Calculated properties

crystal & symmetry & system & theory & remark & result \\
\hline
reaction Ta(HI)N* → TaN* + HI* on N-terminated ε-TaN(10-11) & - & - & harmonic transition-state theory on optB88-vdW//rev-vdW-DF2 & the same calculation in rev-vdW-DF2 missed its lab check on barriers; the saddle is mainly another motion than the bond's breaking; further bonds break past the saddle & log10 of the forward rate constant in s⁻¹ (200 °C) 8.2; log10 of the forward rate constant in s⁻¹ (300 °C) 9.1; log10 of the forward rate constant in s⁻¹ (400 °C) 9.7; log10 of the backward rate constant in s⁻¹ (300 °C, per site at unit coverages) 6.3 \\
the gas-phase dissociative electron attachment e⁻ + GeH2Et → GeHEt⁻ + H & - & - & ωB97M-V//ωB97X-D3(BJ) & not checked against measurements & thermochemical threshold energy at 0 K 1.56 eV \\
gaseous InF(NH2)2⁺ & - & doublet, cation of: diamidofluoroindium & ωB97X-D3(BJ) & - & lowest Hirshfeld spin population on one amido ligand 0.01; highest Hirshfeld spin population on one amido ligand 0.97 \\
α-cristobalite SiO2(101) with 4.9 single silanols per nm² & - & band of the bend of CH bonded to two C and Hf (the highest in wavenumber of 5 such; 2 modes per cell) at the reacting site after the step O-H* + Hf(MeCp)2Me(OMe) → O-Hf(MeCp)2(OMe)* + CH4, 1.6 nm² cell & PBEsol & such values missed their lab check in r2SCAN+rVV10; the product may have lower forms & harmonic wavenumber (intensity-weighted mean) 1211 cm-1 \\
a free-standing (111) film of 5 cation layers cut from polar orthorhombic (Pca21) Hf0.5Zr0.5O2 & - & polar axis c, Hf and Zr in alternate planes, with 1 NH3 taken up on each face per 45 Å² cell & PBEsol on r2SCAN+rVV10 geometries & not checked against measurements; includes the effect of the field from its faces' net charge & excess energy per surface area (mean of both faces, relative to the crystal and free NH3 at 0 K) 0.867 J/m²; energy relative to the bulk monoclinic (P21/c) phase and free NH3 at 0 K 300.9 meV per cation; energy change from the bare film (per NH3 taken up, negative if favorable) -1.369 eV \\
OH-terminated amorphous HfO$_2$ (6.7 OH nm⁻²) & - & reaction OH* + nPrCOOH → C4H7O2* + H2O (nPrCOOH = butanoic acid), surface cell area 1.19 nm², p = 10 Pa & transition-state theory on ωB97M-V//r2SCAN+rVV10 & r2SCAN+rVV10 missed its lab check on sticking probabilities; an upper limit; no saddle was found; one patch of a glass that a learned potential made; other bonds change too; with estimated vibrations & log10 of the net rate per site in s⁻¹, ignoring competing reactions (150 °C) 4.4; log10 of the net rate per site in s⁻¹, ignoring competing reactions (250 °C) 4.4; log10 of the net rate per site in s⁻¹, ignoring competing reactions (350 °C) 4.4; log10 of the net rate per site in s⁻¹, ignoring competing reactions (450 °C) 4.3 \\
hydroxylated α-Al2O3(0001), with 15.3 bridging OH per nm² & - & reaction O-H* + W(NtBu)2(NMe2)2 → O-W(NtBu)2(NMe2)* + HNMe2 (first ligand exchange), 1.37 nm² cell & ωB97M-V//r2SCAN+rVV10 & not checked against measurements; includes a rearrangement after desorption; other bonds change too & desorption energy of the gaseous product -0.82 eV \\
[Cr(C$_2$H$_8$N$_2$)(H$_2$O)$_4$]³⁺(aq) & - & octahedral, quartet, ligand bound by 2 amine N; ligand, in any protonation state: ethylenediamine & B3LYP-D4/C-PCM with no outer waters & - & highest harmonic wavenumber 3792 cm-1 \\
gallium nitride (GaN) & - & missing N atom, spin-polarized, total moment 0 μB at charge state +3 and 1 μB at charge state +2 & r²SCAN & one charge is never the lowest (negative U); one charge would lose its carrier to a band & mass-weighted displacement ΔQ between the charge states (+3/+2) 3.77 amu^½ Å; largest displacement of an atom between the charge states (+3/+2) 0.22 Å \\
I4/mmm Pt2Si(112) with one adsorbed C atom per cell & - & surface cell area 137 Å² & r²SCAN & - & mean Pt-C bond length between added atoms and the substrate 1.95 Å; mean Si-C bond length between added atoms and the substrate 1.82 Å \\
amorphous In-Ga-Zn oxide (In:Ga:Zn = 1:1:2) & - & Zn atom (neighbours O at 1.89, 1.92 and 1.94 Å; H at 1.75 Å; nearest metal Ga at 2.92 Å; 1.75 Å from the defect) at an O vacancy holding one H (charge +1; as H on metal; the missing O was bonded to 2 In and 2 Zn; nearest metals Zn at 1.9 Å, In at 2.1 Å, In at 2.5 Å, Zn at 3.0 Å and Ga at 3.4 Å) & r2SCAN ΔSCF & not checked against measurements; a learned potential made the glass; without the cell's charged background, about 0.2 eV higher per unit of positive charge & core-level Zn 2p binding-energy shift (relative to its element's mean in the defect-free film) -0.30 eV \\
diamond cubic Si & Fd-3m & interstitial Pt, charge +1, spin 1/2, about C2h symmetry, nucleus: Si with 4 Si at 2.34 to 2.36 Å, 2.34 Å from the atom with the most spin, mean of 2 alike & HSE06 & probably depends on the cell's size; the isotropic part lacks core polarization & isotropic ²⁹Si hyperfine coupling a 4.62 MHz; axial ²⁹Si hyperfine coupling b (A∥ = a + 2b) -0.96 MHz \\
InN & P63mc & As on In's site at the I1 stacking fault on (0001), charge 0 & r²SCAN & not checked against measurements; the reference site may not be converged; the charge may not stay on the guest & segregation energy (on the site nearest the fault plane, negative if bound) -0.057 eV; segregation energy (on the lowest site near the fault, negative if bound) -0.067 eV; change in the fault energy per 1% of sites (estimated for a dilute random solution) -0.7 mJ/m² \\
bare Ru(0001) surface & - & reaction Ta(NMe2)5 → C10H29N5Ta* + H* (by C-H scission; Ta(NMe2)5 = pentakis(dimethylamido)tantalum) at a full inhibitor layer of acetylacetone (enol) (bound by Hacac → C5H7O2* + ½ H2; 2.5 per nm²), surface cell area 1.57 nm² & optB88-vdW//r2SCAN+rVV10 & not checked against measurements & transition-state energy (relative to the separated reactants) 0.07 eV; activation barrier (from the adsorbed state) 1.37 eV; shift of the transition-state energy by the inhibitor (inhibited less uninhibited surface, each at its best site) 1.39 eV \\
Al3Nb & I4/mmm & off-center H on Al's site, the 2b Al site, D022 structure & RPBE & not checked against measurements & formation energy relative to that of H's most stable site (extreme Al-rich limit, where a native defect costs no energy) 1.75 eV; formation energy relative to that of H's most stable site (extreme Nb-rich limit, where a native defect costs no energy) 0.50 eV; formation energy relative to that of H's most stable site (chemical potentials midway between their two extremes) 0.98 eV \\
the gas-phase reaction AgCl(PMe3) → AgCl + PMe3 & - & - & PBE0-D3(BJ) & - & Ag-P distance to the leaving ligand in the reactant 2.322 Å; total Wiberg-Mayer bond order to the leaving ligand 0.49; relaxed force constant of the bond that breaks 137 N/m; Bader charge on the leaving ligand in the reactant 0.33 e; electronic dissociation energy to unrelaxed fragments 197 kJ/mol \\
an extra Mo atom in organosilicate glass (SiCOH) with one methyl group to three Si & - & charge +2, Fermi level at mid-gap, mean over cells' lowest sites & DD-PBE0 on r2SCAN geometries & not checked against measurements; the glass is a bond-switching model & solution energy (against a free Mo atom) -0.98 eV \\
silicon oxidation by aqueous Br$_2$ in the cluster approximation (Si-Si bond of Si(SiH$_3$)$_2$(OH)-SiH$_3$) & - & concerted oxidation with 3 additional explicit waters, etchant concentration 1 mol L⁻¹ & ωB97M-V/C-PCM//B3LYP-D4 & this method missed its lab check & Gibbs energy barrier at 25 °C (largest rise from the reactants or any minimum reached first) 79.4 kJ/mol; log10 of the Eyring rate per bond in s⁻¹ (25 °C, 1 mol/L of etchant) -1.1 \\
gaseous CF3CHFCF3⁻ & - & doublet, much stretched, anion of: 1,1,1,2,3,3,3-heptafluoropropane & ωB97X-D3(BJ) & - & shortest C-F distance 1.347 Å; shortest C-C distance 1.467 Å; shortest C-H distance 1.077 Å \\
amorphous InGaZnO4 & - & In atom (bonded to 6 O; 2.71 Å from the defect) at interstitial H (charge +1; as a hydroxyl; nearest metals Zn at 2.4 Å, In at 2.7 Å, In at 2.9 Å, Zn at 2.9 Å and In at 2.9 Å) & r²SCAN & such values missed their lab check, which had only other elements; a learned potential made the glass; includes a lasting rearrangement of the glass & quadrupole coupling C_Q of ¹¹⁵In -212 MHz; field-gradient asymmetry η 0.70 \\
amorphous MgSiO$_3$ with one added Ru atom & - & in charge state +2, E$_F$ = (E$_{VBM}$ + E$_{CBM}$)/2, averaged over the most favourable site per cell & HSE06 on r2SCAN geometries & not checked against measurements; a learned potential made the glass; the glass settled further in some cells & solution energy (against a free Ru atom) -2.23 eV \\
cubic SiC (3C, F-43m) with 3.7% of the silicon atoms replaced by tellurium (1.8×10²¹ cm⁻³) & - & without spin-orbit coupling, r2SCAN cell size and shape kept as before doping, periodically spaced neutral dopants, local point group -43m & LAK on r2SCAN geometries & not checked against measurements; another form is close in energy, and other methods may prefer it & band velocity relative to the undoped band's (corrected for the array's band folding, at the Fermi surface) 0.93; spectral weight kept by the unfolded band (at the Fermi surface) 89 %; share of the band on Te (at the Fermi surface) 21 %; share of the band on the replaced atom before doping (at the Fermi surface) 2.6 % \\
aqueous cleavage of the Si-O bond of Si(OH)3-OH by NH2OH (by its O) & - & 3 additional explicit water molecules, 1 M etchant, associative mechanism & LC-ωPBE-D3(BJ)/SMD//B3LYP-D4 & this method missed its lab check; the change with temperature is unreliable & log10 of the Eyring rate per bond in s⁻¹ (80 °C, 1 mol/L of etchant) 0.2 \\
surface-bound CCCC(CF)O on aluminum-terminated θ-CuAl$_2$(001) & - & - & rev-vdW-DF2 & the surface itself rearranges & net Bader charge on the adsorbate -4.00 e; work function change on adsorption (one adsorbate per 1.46 nm²) 0.40 eV; highest harmonic wavenumber of the adsorbate 1917 cm-1 \\
Ge(001)-(2×1):H & - & reaction H* + H* → H2(g) (recombinative desorption) at neighbouring atoms of two dimers in one row (Ge-H and Ge-H), 2.56 nm² supercell & rev-vdW-DF2//r2SCAN+rVV10 & not checked against measurements & reaction energy (to the separated products) 1.18 eV; reaction energy (to the adsorbed products, before desorption) 1.31 eV; desorption energy of the gaseous product -0.13 eV \\
third intermediate in the aqueous cleavage of the Sn-O bond of Sn(CH3)(OH)2-OSn(OH)2CH3 (a cluster model of a tin-oxo resist) by HF2⁻ & - & 3 further explicit waters, etchant at 1 mol/L, a path on which the metal first binds the new group; at this point: with the bond whole and a new group other than water on the metal & ωB97M-V/SMD//B3LYP-D4 & - & Sn-O Wiberg bond order (bond to the leaving group) 0.57; intrinsic atomic orbital charge on the central Sn 1.91 e; intrinsic atomic orbital charge on the leaving O -0.88 e \\
isolated neutral Ne–Mn diatomic system & - & putative electronic ground state & scalar-relativistic r2SCAN & - & highest occupied orbital energy (0.125 Å apart) -6.06 eV; highest occupied orbital energy (0.15 Å apart) -6.16 eV; highest occupied orbital energy (0.2 Å apart) -5.40 eV; highest occupied orbital energy (0.25 Å apart) -4.83 eV; highest occupied orbital energy (0.3 Å apart) -4.52 eV; highest occupied orbital energy (0.35 Å apart) -4.01 eV \\
O-vacancy defect near the interface of an amorphous Al$_2$O$_3$ film on amorphous InGaZnO$_4$ & - & distance to interface 2 = 0.4 Å, in a-Al$_2$O$_3$, nearest neighbors 2 × Al, 2 × In & HSE06 & one site in one model; shallow levels aren't counted; includes a wider rearrangement of the stack; a lower structure may be missing & stable charge across the gap of amorphous InGaZnO4 2 e \\
H_O (one H on an O site) in amorphous In-Ga-Zn oxide with In:Ga:Zn = 3:1:1 & - & - & HSE06 & a learned potential made the glass; not checked against measurements; leaves out levels buried in the valence band; some of its traps are shallow in r2SCAN, and may ionise in a larger cell & standard deviation over sites of the filled Kohn-Sham defect level (charge -1) 0.35 eV \\
gas-phase reaction FeF(CO)$_4$⁻ → FeF(CO)$_3$⁻ + CO & - & - & ωB97M-V//ωB97X-D3(BJ) & not checked against measurements; the double hybrid and the other functionals disagree; spin-contaminated & dissociation energy at 0 K 0.54 eV \\
gas-phase reaction Al(CH3CH(CH2)CH3)2(Me-amd) → Al(CH3CH(CH2)CH2)(Me-amd) + CH3CH(CH3)CH3 & - & Me-amd: N,N'-dimethylacetamidinate & ωB97M(2)//PBE0-D3(BJ) & not checked against measurements & reaction enthalpy at 298 K 91.9 kJ/mol \\
surface decomposition of AlBrI* to AlI* + Br* on the Al termination of Al$_3$Ti(110) & - & - & r2SCAN+rVV10//rev-vdW-DF2 & the same calculation in rev-vdW-DF2 missed its lab check & activation barrier from the adsorbed reactant 0.38 eV \\